| compound | system | theory | remark | result |
|---|---|---|---|---|
| dissociation of adsorbed (CH3)3CNH2 into adsorbed CH3C(CH2)(CH3)NH2 and H on F-precovered Mo(110) (10.7 F atoms per nm²) | slab cell with a surface area of 1.12 nm² | harmonic transition-state theory on RPBE//rev-vdW-DF2 | the layer has a lower arrangement that the search missed; the layer rearranges into a higher form than its reference, and a lower one may exist; any barrier to entering the layer is left out; may be too fast, as any rise to the separated fragments isn't counted | log10 of the reactive sticking coefficient at 300 °C, neglecting site blocking by the layer -12.5 |
| Ta(CH3)3Cl2(ads) → Ta(CH3)2Cl2(ads) + CH3(ads) on TaSi2(10-12) (Si termination, I precoverage 6.5 nm⁻²) | slab cell with a surface area of 1.53 nm² | harmonic transition-state theory on RPBE//rev-vdW-DF2 | the surface itself rearranges; the layer rearranges into a higher form than its reference, and a lower one may exist; the search may have missed a lower arrangement of the layer; only an estimate, as no saddle converged; may be too fast, as any rise to the separated fragments isn't counted | log10 of the reactive sticking coefficient at 300 °C, neglecting site blocking by the layer -34.2 |
| reaction Ti(N(CH3)2)2Cl2* → Ti(N(CH3)2)Cl2* + N(CH3)2* on Si-terminated C54-TiSi2(111) precovered with 8.8 Cl per nm² | slab cell with a surface area of 1.36 nm² | harmonic transition-state theory on RPBE//rev-vdW-DF2 | the surface itself rearranges; counts from the reactant's rearranged layer; the top may be too high, as its layer is in a higher form than the reactant's; the search may have missed a lower arrangement of the layer; may include a further rebuilding of the surface; DFT didn't follow the whole path; may be too fast, as any rise to the separated fragments isn't counted | log10 of the reactive sticking coefficient at 300 °C, neglecting site blocking by the layer -71.0 |
| elementary step Ru(acac)3* → Ru(acac)2* + acac* on Ru(0001) with 3.1 C2H5 nm⁻² preadsorbed | 1.59 nm² cell, acac: acetylacetonate | harmonic transition-state theory on optB88-vdW//rev-vdW-DF2 | the same calculation in rev-vdW-DF2 missed its lab check on clean surfaces' barriers; a lower path may have been missed; any barrier to entering the layer is left out; only an estimate, as no saddle converged; may be too fast, as any rise to the separated fragments isn't counted | log10 of the reactive sticking coefficient at 300 °C, neglecting site blocking by the layer 0.0 |
| (CH3)2NNH2* → N(CH3)2* + NH2* on CO/Rh(111) (CO precoverage = 9.9 nm⁻²) | slab cell with a surface area of 1.01 nm² | harmonic transition-state theory on optB88-vdW//rev-vdW-DF2 | the same calculation in rev-vdW-DF2 missed its lab check on clean surfaces' barriers; the surface itself rearranges; the layer rearranges into a higher form than its reference, and a lower one may exist; any barrier to entering the layer is left out; the saddle is mainly another motion than the bond's breaking; may be too fast, as any rise to the separated fragments isn't counted | log10 of the reactive sticking coefficient at 300 °C, neglecting site blocking by the layer -4.4 |
| reaction Ir(cod)(Cp)* → Ir(cyclo[CCHCHCHCH])(cod)* + H* on Ir(211) precovered with 7.7 CO per nm² | 1.82 nm² cell, cod: 1,5-cyclooctadiene | harmonic transition-state theory on RPBE//rev-vdW-DF2 | the saddle has no imaginary mode on a rigid slab; the barrier may be too low, as DFT didn't follow the whole path; any barrier to entering the layer is left out; may be too fast, as any rise to the separated fragments isn't counted | log10 of the reactive sticking coefficient at 300 °C, neglecting site blocking by the layer -22.3 |
| the reaction Ru(C6H6)(chd)* → Ru(cyclo[CH2CHCHCHCHCH])(C6H6)* + H* on Al/Ru-terminated RuAl(110) | chd: 1,3-cyclohexadiene | harmonic transition-state theory on RPBE//rev-vdW-DF2 | the barrier may be too low, as DFT didn't follow the whole path | log10 of the reactive sticking probability at 300 °C -12.1 |
| reaction Al(N(CH3)2)3* → Al(N(CH3)2)2* + N(CH3)2* on Al/Ni-terminated NiAl(110) precovered with 1.2 iPr-amd per nm² | 1.64 nm² cell, iPr-amd: N,N'-diisopropylacetamidinate | harmonic transition-state theory on RPBE//rev-vdW-DF2 | any barrier to entering the layer is left out; may be too fast, as any rise to the separated fragments isn't counted | log10 of the reactive sticking coefficient at 300 °C, neglecting site blocking by the layer -26.2 |
| SiHCl3* → SiHCl2* + Cl* on the Si-terminated NbSi2(10-12) surface with 7.8 CH3/nm² preadsorbed | slab cell with a surface area of 1.53 nm² | harmonic transition-state theory on r2SCAN+rVV10//rev-vdW-DF2 | the same calculation in rev-vdW-DF2 missed its lab check on clean surfaces' barriers; the barrier may be too high, as the path starts above the reactants' lowest state; the surface itself rearranges; the layer rearranges into a higher form than its reference, and a lower one may exist; may include a further rebuilding of the surface; the barrier may be too low, as DFT didn't follow the whole path | log10 of the reactive sticking coefficient at 300 °C, neglecting site blocking by the layer -24.4 |
| reaction Co(CO)4* → Co(CO)3* + CO* on the Co/Si termination of CoSi(100) precovered by N(CH3)2 at 2.6 per nm² | slab cell with a surface area of 1.17 nm² | harmonic transition-state theory on rev-vdW-DF2 | this method missed its lab check on clean surfaces' barriers; the barrier may be too high, as the path starts above the reactants' lowest state; the saddle is mainly another motion than the bond's breaking; may be too fast, as any rise to the separated fragments isn't counted | log10 of the reactive sticking coefficient at 300 °C, neglecting site blocking by the layer 0.0 |
| reaction Cu(P(CH3)3)(acac)* → Cu(CH3C(O)CHC(CH2)O)(P(CH3)3)* + H* on Al-terminated θ-CuAl2(001) precovered with 1.6 acac per nm² | 1.83 nm² cell, acac: acetylacetonate | harmonic transition-state theory on RPBE//rev-vdW-DF2 | the surface itself rearranges; any barrier to entering the layer is left out; may be too fast, as any rise to the separated fragments isn't counted | log10 of the reactive sticking coefficient at 300 °C, neglecting site blocking by the layer -13.1 |
| reaction Co(iPr-amd)2* → Co(iPr-amd)* + iPr-amd* on Si-terminated CoSi2(111) precovered with 6.1 H per nm² | 1.49 nm² cell, iPr-amd: N,N'-diisopropylacetamidinate | harmonic transition-state theory on RPBE//rev-vdW-DF2 | the barrier may be far too high, as the path may not begin at the reactant's lowest pose; a lower path may have been missed; any barrier to entering the layer is left out; may be too fast, as any rise to the separated fragments isn't counted; may be bound too weakly, as this method favours another spin | log10 of the reactive sticking coefficient at 300 °C, neglecting site blocking by the layer -33.9 |
| H loss from SiH3N(CH3)2* to give SiH2N(CH3)2* and H* on the Si-terminated (112) facet of tetragonal-phase WSi2 already carrying 8.0 Cl adatoms per nm² | slab cell with a surface area of 1.24 nm² | harmonic transition-state theory on rev-vdW-DF2 | this method missed its lab check on clean surfaces' barriers; the layer has a lower arrangement that the search missed; the surface itself rearranges; may include a further rebuilding of the surface; may be too fast, as any rise to the separated fragments isn't counted | log10 of the reactive sticking coefficient at 300 °C, neglecting site blocking by the layer -14.6 |
| AlCl3* → AlCl2* + Cl* on Al/Co-terminated CoAl(110) with 6.6 preadsorbed CO per nm² | slab cell with a surface area of 0.91 nm² | harmonic transition-state theory on RPBE//rev-vdW-DF2 | the saddle has no imaginary mode on a rigid slab; the layer rearranges into a higher form than its reference, and a lower one may exist; may be too fast, as any rise to the separated fragments isn't counted | log10 of the reactive sticking coefficient at 300 °C, neglecting site blocking by the layer -18.9 |
| the reaction Ni(EtCp)2* → Ni(cyclo[C(CHCH3)CHCHCHCH])(EtCp)* + H* on Ni/Si-terminated NiSi(111) precovered with 2.6 H per nm² | 1.54 nm² cell | harmonic transition-state theory on RPBE//rev-vdW-DF2 | any barrier to entering the layer is left out; may be too fast, as any rise to the separated fragments isn't counted | log10 of the reactive sticking coefficient at 300 °C, neglecting site blocking by the layer -12.5 |
| reaction Pt(CH3)3(Cp)* → Pt(CH2)(CH3)2(Cp)* + H* on Si-terminated PtSi(011) (axes b < a < c) precovered with 5.7 Cl per nm² | slab cell with a surface area of 1.58 nm² | harmonic transition-state theory on RPBE//rev-vdW-DF2 | the surface itself rearranges; the layer rearranges into a higher form than its reference, and a lower one may exist; may be too fast, as any rise to the separated fragments isn't counted | log10 of the reactive sticking coefficient at 300 °C, neglecting site blocking by the layer -42.5 |
| reaction Ni(CH2CHCH2)(Cp)* → Ni(CH2CHCH)(Cp)* + H* on Ni-terminated δ-Ni2Si(100) (axes b < a < c) precovered with 7.6 H per nm² | slab cell with a surface area of 1.05 nm² | harmonic transition-state theory on optB88-vdW//rev-vdW-DF2 | the same calculation in rev-vdW-DF2 missed its lab check on clean surfaces' barriers; the barrier may be too high, as the path starts above the reactants' lowest state; the layer rearranges into a higher form than its reference, and a lower one may exist; may be too fast, as any rise to the separated fragments isn't counted | log10 of the reactive sticking coefficient at 300 °C, neglecting site blocking by the layer -0.1 |
| reaction Rh(CH2CHCH2)(CO)2* → Rh(CH2CCH2)(CO)2* + H* on Si-terminated MnP-type RhSi(011) (axes b < a < c) precovered with 7.6 CH3 per nm² | slab cell with a surface area of 1.58 nm² | harmonic transition-state theory on RPBE//rev-vdW-DF2 | the barrier may be far too high, as the path may not begin at the reactant's lowest pose; the layer rearranges into a higher form than its reference, and a lower one may exist; the search may have missed a lower arrangement of the layer; the barrier may be too low, as DFT didn't follow the whole path; may be too fast, as any rise to the separated fragments isn't counted | log10 of the reactive sticking coefficient at 300 °C, neglecting site blocking by the layer -42.5 |